Calculations on a neutral O atom interacting with a neutral Ta atom in vacuum (most stable electronic state found, E = 0 for the dissociated atoms) with scalar-relativistic ωB97M-V (remark: not checked against measurements; lacks spin-orbit coupling, which matters here) yield an interaction energy (0.8 Å apart) of 143.6 eV, an interaction energy (0.9 Å apart) of 79.99 eV, an interaction energy (1 Å apart) of 43.84 eV, an interaction energy (1.1 Å apart) of 22.23 eV, an interaction energy (1.2 Å apart) of 8.896 eV and an interaction energy (1.3 Å apart) of 0.773 eV.

With r²SCAN + Kubo-Greenwood on PBEsol geometries, we obtain for randomly placed Si vacancies in TiSi2 (space group Fddd) (11.9 per 100 lattice sites, or 18% of the Si sites, atoms at rest, averaged over directions) (remark: not checked against measurements; the lattice partly rebuilt itself on relaxing; a cell changed shape, which a film might not allow; not fully relaxed) a residual resistivity of 155 μΩ cm and a residual resistivity per defect concentration of 13 μΩ cm per % of sites.

Calculations on subsurface interstitial H under the W(110) surface (the most weakly bound atom of an adsorbed layer of 15.8 H atoms/nm² (9 per cell), with the others left on the surface, most stable site up to 2.15 Å deep) with rev-vdW-DF2 (remark: metastable, as a structure with another adatom moved lies lower) yield a largest displacement of a host atom (in the cell, from all its H atoms together) of 0.27 Å and a strain energy of the host lattice (in the cell, from all its H atoms together) of 0.63 eV.

Calculations on the reaction Mg(C5H5)2(g) + H* → MgC5H5* + C5H6(g) (exchange with a surface group; the molecule's C atom bonds to the surface group's H atom, and the rest of the molecule stays on the surface) at a surface Ga atom on GaN(0001):H (75% H coverage of the top-layer atoms, lateral cell area 1.05 nm²) with transition-state theory on rev-vdW-DF2//r²SCAN+rVV10 (remark: not checked against measurements; crowded by its periodic images; other bonds change too; the products lie above the transition state) yield a log10 of the rate constant of crossing the barrier in s⁻¹ (from the adsorbed state, 700 °C) of 6.4, a log10 of the rate constant of crossing the barrier in s⁻¹ (from the adsorbed state, 900 °C) of 7.4 and a log10 of the rate constant of crossing the barrier in s⁻¹ (from the adsorbed state, 1100 °C) of 8.2.

With PBE0-D3(BJ)//ωB97X-D3(BJ), we obtain for the gas-phase dissociation AlH(NHtBu) → Al(NHtBu) + H (remark: not checked against measurements) a bond dissociation energy at 0 K of 1.81 eV.

Calculations on the reaction SiCl2I* → SiClI* + Cl* on Si-terminated NbSi2(10-12) with optB88-vdW//rev-vdW-DF2 (remark: not checked against measurements) yield a reaction energy (each species adsorbed separately) of -0.23 eV.

With B3LYP-D4/C-PCM, we obtain for the TS1 structure on the aqueous-phase pathway for Ge–O scission of GeCl2(OH)-OGeH3 (a molecular model of GeO2) by the HF2⁻ anion (3 further explicit waters, etchant at 1 mol/L, associative path; at this point: Ge-F forms) a Ge-O distance (bond to the leaving group) of 1.756 Å, a magnitude of the imaginary frequency of 34 cm-1, a Ge-F distance (forming bond) of 2.633 Å and an angle between the forming bond and the bond to the leaving group of 76 degrees.

Calculations on W(CO)6 adsorbed on a full inhibitor layer of (dimethylamino)trimethylsilane (bound by SiMe3(NMe2) + H* → SiC3H9* + C2H7N; 2.8 per nm²), less one molecule per cell, on amorphous SiO2 with 4.1 OH per nm² (1.45 nm² cell, gas at 10 Pa) with transition-state theory on optB88-vdW//r²SCAN+rVV10 (remark: not checked against measurements; one patch of a glass that a learned potential made; the slab has a lower form; with estimated vibrations) yield a log10 of the equilibrium fractional coverage by the intact molecule, ignoring reactions (250 °C) of -5.8.

Calculations on Pd in an interstitial position in o-hafnium(IV) oxide (space group Pca2_1, No. 29) (minimum-energy geometry along the jump path) with HSE (remark: not checked against measurements) yield a relaxation volume (charge 0) of 15.7 Å³.

Calculations on the reaction H* + H* → H2(g) (recombinative desorption) at two neighbouring top atoms (B-H and Ga-H) on GaN(0001):H (75% H coverage of the top-layer atoms, lateral cell area 1.05 nm²) with ωB97M-V//r²SCAN+rVV10 (remark: r2SCAN+rVV10 missed its lab check on barriers) yield an activation barrier of 2.45 eV and a reverse barrier (from the adsorbed products) of 0.78 eV.

With r²SCAN, we obtain for an isolated 0.67 nm thick (110) slab of cubic molybdenum (Mo) (space group Im-3m, No. 229) (slab of 3 atomic layers, ordered H adlayer (7.1 atoms/nm²) on the top surface) a density of states at the Fermi level (per atom of the conductor) of 0.952 states/(eV atom).

With r²SCAN, we obtain for oxygen interstitial defect in amorphous In-Ga-Zn oxide of metal composition In:Ga:Zn = 1:3:2 (at a site where it rests at charge 0 as a peroxide ion, with O bonded to Ga at 1.87 Å, Zn at 2.07 Å, and O bonded to In at 2.19 Å, In at 2.25 Å, Fermi level at the conduction band minimum, against ½O2) (remark: a learned potential made the glass; not checked against measurements, and a related check on crystals missed; a single hole may be bound too weakly; one site in one model) a formation energy (charge -1) of -0.14 eV.

Calculations on the gas-phase reaction SiH3OCH(CH3)2 → CH3CHCH2 + SiH3OH with transition-state theory on ωB97M-V//PBE0-D3(BJ) with Lindemann falloff (remark: this method missed its lab check on main-group rates) yield a log10 of the rate constant in s⁻¹ (300 °C, in 100 Pa of N2) of -9.3.

With RPBE//rev-vdW-DF2, we obtain for CHCHCHCHCCHC adsorbed on Ir(111) (remark: the same calculation in rev-vdW-DF2 missed its lab check) a formation energy (against CH4(g) and H2(g)) of 8.83 eV.

With LAK on r²SCAN geometries, we obtain for an O atom (bonded to 2 In and 1 Zn; 3.97 Å from the defect) at interstitial H (charge -1; as H on metal; nearest metals In at 1.8 Å, Zn at 2.1 Å, In at 2.6 Å, Zn at 2.8 Å and In at 3.0 Å) in amorphous In-Ga-Zn oxide (In:Ga:Zn = 4:1:1) (remark: such values missed their lab check; a learned potential made the glass; usually not the lowest form at this charge) a quadrupole coupling C_Q of ¹⁷O of 5.00 MHz.

Calculations on a gain peak (mostly the antisymmetric deformation of CH3 bonded to N) in the infrared difference spectrum (after less before, reacting groups only, field normal to the surface, 20 cm-1 line width) of the step N-H* + HfCp(NMe2)3 → N-Hf(C5H5)(NMe2)2* + HNMe2 on β-Si3N4(0001) with 6.0 NH2 and 6.0 NH per nm² (1.5 nm² cell) with r²SCAN+rVV10 (remark: not checked against measurements; the product may have lower forms) yield an infrared intensity gained (per cell, as that of one line of the same height) of 14 km/mol.